Within r²SCAN+U, FeSb2O6 (space group P42/mnm) is found to have a states at the Fermi level per eV per atom of its element (Fe 3d) of 0.16, a states at the Fermi level per eV per atom of its element (Sb 5s) of 0.002, a states at the Fermi level per eV per atom of its element (Sb 5p) of 0.00 and a states at the Fermi level per eV per atom of its element (O 2p) of 0.002.
Within r²SCAN, Hf9InSn2 (space group P4/mmm) is found to have a states at the Fermi level per eV per atom of its element (Hf 5d) of 0.58, a states at the Fermi level per eV per atom of its element (In 5s) of 0.011, a states at the Fermi level per eV per atom of its element (In 5p) of 0.29, a states at the Fermi level per eV per atom of its element (Sn 5s) of 0.010 and a states at the Fermi level per eV per atom of its element (Sn 5p) of 0.23.
Within r²SCAN+U, Fe6Ti4O15 (space group P-1) is found to have a magnetisation of 0.71 T.
Within r²SCAN, Ni7Sn2SiP2 (space group I4/mmm) is found to have a unscreened plasma energy of free electrons of 4.23 eV, a least unscreened plasma energy over polarisations of 1.79 eV, a lowest plasmon of 17.90 eV, a plasmonic quality −ε1/ε2 at 633 nm of 0.35, a sunlight absorbed by an opaque piece of 34 % and a daylight through a 10 nm film of 20 %.
Within r²SCAN+rVV10, Am2OCl8 (space group Immm) is found to have an elastic constant (C11) of 96.0 GPa, an elastic constant (C12) of 9.6 GPa, an elastic constant (C13) of 3.1 GPa, an elastic constant (C22) of 12.9 GPa, an elastic constant (C23) of 8.3 GPa and an elastic constant (C33) of 10.4 GPa.
β-RbSmMo2O8 was studied in r²SCAN, where its quadrupole coupling size (Mo) equals 4.45 MHz and its highest NQR line (Mo) equals 1.31 MHz.
Within r²SCAN, Rh3Pd2 (space group R-3m) is found to have a nearest neighbours (Rh–Rh) of 2.65 Å and a nearest neighbours (Pd–Pd) of 2.72 Å.
LaMgNi2Zn2 (space group P-3m1) was studied in r²SCAN, where its nearest neighbours (Ni–Zn) equals 2.45 Å, its nearest neighbours (Mg–Zn) equals 2.75 Å and its nearest neighbours (La–Ni) equals 3.22 Å.
Nd3BiO4Cl4 (space group Pmm2) was studied in HSE (remark: 4f levels left out), where its calculated least direct gap equals 5.02 eV.
FePd15Bi4 (space group P4/mmm) was studied in r²SCAN, where its resistivity times mean free path along worst axis equals 36.2 ×10⁻¹⁶ Ω m² and its spin polarisation of current equals 6 %.
Pt12In3Ge (space group P4/mmm) was studied in r²SCAN, where its field gradient Vzz (Ge) equals -1.02 ×10²¹ V/m², its field gradient's asymmetry (Ge) equals 0.00, its quadrupole coupling size (Ge) equals 4.86 MHz and its highest NQR line (Ge) equals 0.810 MHz.
Within r²SCAN+U, KHg2UCl6 (space group Fm-3m) is found to have an energy above hull of 142 meV/atom and a density of 4.06 g/cm³.